DFT results

| crystal | symmetry | case | functional | remark | result |
|---|---|---|---|---|---|
| gaseous NbFCl2 | - | name: dichlorofluoroniobium | B2GP-PLYP-D3(BJ)//ωB97X-D3(BJ) | not checked against measurements | vertical ionization energy 8.32 eV; adiabatic ionization energy 8.12 eV; vertical electron affinity 1.26 eV; adiabatic electron affinity 1.66 eV; anion vertical detachment energy 2.08 eV |
| amorphous Al2O3 with 7.2 OH per nm² | - | reaction O-H* + Ru(tmm)(CO)3 → O-Ru(CO)3(tmm·H)* (Ru(tmm)(CO)3 = tricarbonyl(trimethylenemethane)ruthenium) at a full inhibitor layer of (dimethylamino)trimethylsilane (bound by SiMe3(NMe2) + H* → SiC3H9* + C2H7N; 2.7 per nm²), less one molecule per cell,, 1.11 nm² cell, gas at 10 Pa | transition-state theory on HSE06-D3(BJ)//r2SCAN+rVV10 | not checked against measurements; one patch of a glass that a learned potential made; the slab has a lower form; with estimated vibrations | Arrhenius activation energy of the reaction from the adsorbed state (250 °C) 1.34 eV; log10 of the rate constant of the reaction from the adsorbed state in s⁻¹ (250 °C) -0.6; log10 of the reverse rate constant in s⁻¹ (250 °C) 3.4; log10 of the forward rate per site in s⁻¹, ignoring the reverse reaction (250 °C) -7.2 |
| amorphous InGaZnO4 | - | O atom (bonded to 3 In and 1 Zn; 3.44 Å from the defect) at an O vacancy holding one H (charge +1; as H on metal; the missing O was bonded to 1 In, 1 Ga and 1 Zn; nearest metals Ga at 2.0 Å, Zn at 2.0 Å, In at 2.5 Å, Zn at 3.2 Å and In at 3.4 Å) | r²SCAN | such values missed their lab check; a learned potential made the glass | quadrupole coupling C_Q of ¹⁷O 4.31 MHz; field-gradient asymmetry η 0.35 |
| a-In–Ga–Zn–O with cation ratio In:Ga:Zn = 1:3:2 | - | Zn atom (bonded to 4 O; to 5 O without the defect; 2.67 Å from the defect) at an O vacancy holding two H (charge 0; as two H on metals; the missing O was bonded to 2 In, 1 Ga and 1 Zn; nearest metals In at 1.6 Å, Ga at 1.8 Å, Zn at 2.7 Å, In at 3.3 Å and Ga at 3.8 Å) | r²SCAN | such values missed their lab check; a learned potential made the glass; the structure isn't a minimum in HSE06; includes a lasting rearrangement of the glass | quadrupole coupling C_Q of ⁶⁷Zn 29.3 MHz; field-gradient asymmetry η 0.14 |
| substitutional N on the O site in amorphous In-Ga-O (In:Ga = 1:1) | - | charge -1, as a nitride ion, with N bonded to Ga at 1.95 Å, Ga at 1.99 Å, In at 2.14 Å, In at 2.28 Å | r²SCAN | a learned potential made the glass | highest harmonic wavenumber of the defect's atoms, with the host held 612 cm-1; Bader charge of that N -1.57 e |
| bare Ru(0001) | - | reaction Hf(NEtMe)4 → C12H31HfN4* + H* (by C-H scission; Hf(NEtMe)4 = tetrakis(ethylmethylamido)hafnium) at a full inhibitor layer of butanethiol (bound by BuSH → C4H9S* + ½ H2; 5.7 per nm²), less one molecule per cell,, 1.57 nm² cell, gas at 10 Pa | transition-state theory on optB88-vdW//r2SCAN+rVV10 | not checked against measurements; with estimated vibrations | Arrhenius activation energy of the reaction from the adsorbed state (250 °C) 1.88 eV; log10 of the rate constant of the reaction from the adsorbed state in s⁻¹ (250 °C) -8.4; log10 of the reverse rate constant in s⁻¹ (250 °C) 8.5; log10 of the reaction probability per collision (250 °C) -20.2 |
| 4H polytype of SiC (P6₃mc) with aluminum substituted for 2.78% of its silicon atoms (1.3×10²¹ dopants per cm³) | - | neutral impurity under periodic boundary conditions, hexagonal-layer site surrounded by 4 C, site-symmetry group 3m, cell held at the undoped r2SCAN lattice, without spin-orbit coupling | HSE06 on r2SCAN geometries | not checked against measurements; another form is close in energy, and other methods may prefer it | Fermi level below the valence band edge (undoped host with as many holes in rigid bands) 0.204 eV; density of states at the Fermi level (undoped host with as many holes in rigid bands) 9.9e+21 per eV per cm³ |
| oxygen vacancy in amorphous In–Ga–Zn–O (In:Ga:Zn = 1:4:1) | - | 174-atom supercell, sample 6 | DD-PBE0 + transition-state theory with r2SCAN prefactors | a learned potential made the glass; not checked against measurements; the highest saddle's energy is only estimated | activation energy of the defect's diffusivity (charge +2, 100 to 400 °C) 1.73 eV; log10 of the diffusivity's Arrhenius prefactor in cm²/s (charge +2, 100 to 400 °C) -1.6 |
| product-side complex in the gas-phase protolytic ligand exchange MoF5 + HCl → MoClF4 + HF | - | spin-1/2 state | r2SCAN-D4//ωB97X-D3(BJ) | not checked against measurements | enthalpy at 298 K relative to the separated reactants -31.2 kJ/mol |
| reaction NiCl2* + SiH3* → NiCl* + SiH3Cl* on Ni-terminated δ-Ni2Si(100) (axes b < a < c) | - | - | rev-vdW-DF2 | this method missed its lab check; further bonds break past the saddle | activation barrier from the separately adsorbed reactants 1.07 eV |
| SiTi | Pnma | V_Ti–F complex | PBEsol on rescaled r2SCAN geometries | not checked against measurements | log10 of the vacancies per host atom needed to trap half of the F (100 °C) -20.3; log10 of the vacancies per host atom needed to trap half of the F (400 °C) -11.6; log10 of the vacancies per host atom needed to trap half of the F (800 °C) -7.6 |
| reaction Rh(EtCp)(chd)(g) + 2 HCHO(g) → Rh(s) + C6H6(g) + 7/2 C2H2(g) + 2 CO(g) + 4 H2(g) | - | chd: 1,3-cyclohexadiene | RPBE//rev-vdW-DF2 | this method missed its lab check, putting depositions too far uphill | electronic reaction energy 8.12 eV; reaction free energy with each gas at 1 bar (200 °C) 1.80 eV; reaction free energy with each gas at 1 bar (300 °C) 0.72 eV; reaction free energy with each gas at 1 bar (400 °C) -0.38 eV |
| hydrogenated amorphous silicon carbide (SiC:H) with 42% H (modelled as Si40C44H60) | - | one NO molecule, at one cell's lowest site, centred 2.11 Å from the nearest atom of the undisturbed glass, closest contact N to H 1.88 Å, at rest | r2SCAN+rVV10 | the glass is a bond-switching model; the search can miss sites where the gas takes an electron or reacts | Bader charge of the molecule -0.17 e; share of the free molecule's spin that stays on it 0.99; bond length in the molecule 1.179 Å; largest displacement of an atom of the glass 0.08 Å; strain energy of the glass 0.03 eV |
| c-Si | - | carbon–chromium complex (C(Si)–Cr(i)), charge 0, Cs symmetry, local vibrational mode: the 2nd highest of 2 found about its light atoms | RPBE at r2SCAN's lattice | further local modes may be missing | harmonic wavenumber (64-site cell, one k-point) 613 cm-1 |
| H-covered GaN(0001), with one In atom in the nearest like top site that isn't bonded to the site | - | reaction H* + H* → H2(g) (recombinative desorption) at two neighbouring top atoms (Ga-H and Ga-H), H-covered to 0.75 monolayer, 1.05 nm² periodic surface cell | HSE06-D3(BJ)//r2SCAN+rVV10 | not checked against measurements; a state may be no true minimum | reaction energy (to the adsorbed products, before desorption) 2.34 eV; desorption energy of the gaseous product 0.22 eV |
| C2H4 adsorbed on Cu(111) | - | - | optB88-vdW//rev-vdW-DF2 | the same calculation in rev-vdW-DF2 missed its lab check on binding energies | harmonic free energy of adsorption at 10 Pa (200 °C) 0.70 eV; harmonic free energy of adsorption at 10 Pa (300 °C) 0.92 eV; harmonic free energy of adsorption at 10 Pa (400 °C) 1.14 eV |
| oxygen vacancy near the Al2O3/Al0.25Ga0.75N(0001) interface | - | Al2O3/Al0.25Ga0.75N interface #2 (N-polar, (000-1)), 4.7 Å on the amorphous Al2O3 side, bonded to 3 Al | HSE06 | one site in one model; shallow levels aren't counted; a lower structure may be missing | stable charge with the Fermi level at the VBM of Al0.25Ga0.75N 2 e; stable charge with the Fermi level at the CBM of Al0.25Ga0.75N 0.00 e |
| cubic TeZn | - | oxygen substituting for tellurium (O(Te)) | DD-RSH-CAM | - | highest stable charge 0.00 e; lowest stable charge -2 e |
| V_O near the a-HfO2/a-InGaZn4O7 interface | - | z = 6.7 Å into a-InGaZn4O7 (z = 0 at interface 1), bonding neighbors: 2 Ga, 1 Zn | r²SCAN | one site in one model; one charge is only metastable; the glass itself may hold the carrier; not converged with the cell's size; a lower structure may be missing; the same calculation in HSE06 missed its lab check | transition level above valence band of amorphous InGaZn4O7 (+2/0) 2.00 eV |
| gaseous Mo(C2H5)Cl3 | - | - | ωB97M-V//ωB97X-D3(BJ) | the singlet is spin-contaminated, so the true gap may be twice this | energy of the singlet relative to the triplet 40.3 kJ/mol |
| a-In–Ga–Zn–O with cation ratio In:Ga:Zn = 3:1:2 | - | 11 non-hydroxyl O atoms (those within 4 Å of the defect) at interstitial H (charge +1; as a hydroxyl; nearest metals Zn at 2.5 Å, In at 2.7 Å, Ga at 2.8 Å, Ga at 3.0 Å and In at 3.1 Å) | r²SCAN | not checked against measurements; a learned potential made the glass; the structure isn't a minimum in HSE06; without the cell's charged background, about 0.2 eV higher per unit of positive charge | mean initial-state O 1s binding-energy shift (relative to the same atoms without the defect) 0.16 eV |
| the gas-phase dissociation Ga(EtCp)Me → GaMe + EtCp | - | - | r2SCAN-D4//ωB97X-D3(BJ) | not checked against measurements | bond dissociation energy at 0 K 1.28 eV |
| Si occupying Ru sites at the coincidence-lattice interface of RuAl(110) against Ta-terminated TaN(0001) (WC structure) | - | solute coverage 1 atom per 1.51 nm², 6:10 coincidence cell, 24.7° rotation, TaN strained 1.6% and -0.5% | PBEsol | not checked against measurements; an idealized interface, with no sites tried inside the TaN; a lower, rearranged form isn't counted | segregation energy from a substitutional site in bulk RuAl (negative if bound) (most stable site) -0.38 eV |
| substitutional Ni on the Pt site in freestanding 1T-PtSe2 monolayer | - | - | HSE06 | such sites, shapes and spins missed their lab check | net spin moment (charge -2) 2 μB; distance from the Ni atom to its nearest neighbour, Se (charge -2) 2.56 Å; Bader charge of the Ni atom (charge -2) 0.74 e |
| β-Si3N4(0001) with 6.0 OH/nm² and 6.0 NH/nm² | - | reaction [C4H12NSi]* + Ru(tmm)(CO)3 → [C4H12NSi]Ru(tmm)(CO)2* + CO (Ru(tmm)(CO)3 = tricarbonyl(trimethylenemethane)ruthenium) at a full inhibitor layer of bis(dimethylamino)dimethylsilane (bound by SiMe2(NMe2)2 + H* → SiC4H12N* + C2H7N; 2.0 per nm²), less one molecule per cell,, 1.50 nm² supercell, gas pressure 10 Pa | transition-state theory on rev-vdW-DF2//r2SCAN+rVV10 | not checked against measurements; an unconfirmed saddle; the slab has a lower form; with estimated vibrations | log10 of the net rate per site in s⁻¹, ignoring competing reactions (150 °C) -22.4; log10 of the net rate per site in s⁻¹, ignoring competing reactions (250 °C) -18.3; log10 of the net rate per site in s⁻¹, ignoring competing reactions (350 °C) -15.6 |
| amorphous In-Ga-Zn oxide (In:Ga:Zn = 2:1:2) | - | Ga atom (bonded to 4 O; 3.80 Å from the defect) at interstitial H (charge -1; as H on metal; nearest metals Zn at 1.6 Å, Zn at 1.7 Å, Ga at 2.8 Å, Zn at 3.3 Å and Ga at 3.3 Å) | LAK on r2SCAN geometries | such values missed their lab check; a learned potential made the glass; usually not the lowest form at this charge | quadrupole coupling C_Q of ⁷¹Ga -22.5 MHz |
| free-standing (101) slab of polar orthorhombic (Pca21) Hf0.5Zr0.5O2 with 12 cation layers | - | spontaneous polarization along c, Hf and Zr on alternating atomic planes, 1 × 2 lateral cell, positive face gains and negative face loses 1 O²⁻ per 74 Å² | r2SCAN+rVV10 | not checked against measurements | mean bond length in cation layer 7 (counted from the polarization's positive face) 2.140 Å; mean bond length in cation layer 8 (counted from the polarization's positive face) 2.139 Å; mean bond length in cation layer 9 (counted from the polarization's positive face) 2.140 Å; mean bond length in cation layer 10 (counted from the polarization's positive face) 2.139 Å; mean bond length in cation layer 11 (counted from the polarization's positive face) 2.123 Å; mean bond length in cation layer 12 (counted from the polarization's positive face) 2.066 Å |
| BaCd | Pm-3m | r2SCAN-relaxed structure | r2SCAN + spin-orbit coupling + Boltzmann transport with a constant mean free path | not checked against measurements | transverse orbital magnetoresistance Δρ/ρ (averaged over three axes, with field times mean free path at 100 T nm) 0.39 %; transverse orbital magnetoresistance Δρ/ρ (averaged over three axes, with field times mean free path at 1000 T nm) 23 %; longitudinal orbital magnetoresistance Δρ/ρ (averaged over three axes, with field times mean free path at 100 T nm) 0.046 %; longitudinal orbital magnetoresistance Δρ/ρ (averaged over three axes, with field times mean free path at 1000 T nm) 1.5 % |
| gas-phase reaction SiEtF3 → SiEtF2 + F | - | - | PBE0-D3(BJ) | - | bond dissociation enthalpy at 298 K 656.2 kJ/mol; reaction entropy at 298 K and 1 bar 146 J/(mol K) |
| amorphous HfO2 on amorphous InGaZnO4 | - | O atom (bonded to 2 Zn at 1.87 to 1.96 Å and 1 In at 2.07 Å; 1.7 Å from the defect's centre; at the interface) at interstitial H (charge +1; 1.7 Å into the amorphous HfO2 from the interface) in a stack | HSE06 | one small model of the interface | intrinsic-atomic-orbital (IAO) charge of O (ground state) -1.13 e |
| Ir(111), with a quarter layer of O in fcc hollows (2×2), after adsorbing 11.8 Cl per nm² | - | 1.02 nm² slab cell | r2SCAN+rVV10 | a rebuilt layer, which a real surface needn't reach; r2SCAN+rVV10's magnetism here may be an artefact | number of broken back bonds in the cell 25 |
| free pair of neutral oxygen and phosphorus atoms | - | lowest-lying state found, taken as positive with the positive pole at P | scalar-relativistic r2SCAN | - | dipole moment (0.1 Å apart) 3.99 D; dipole moment (0.125 Å apart) 3.74 D; dipole moment (0.15 Å apart) -2.64 D; dipole moment (0.2 Å apart) -3.12 D; dipole moment (0.25 Å apart) -3.56 D; dipole moment (0.3 Å apart) -3.94 D |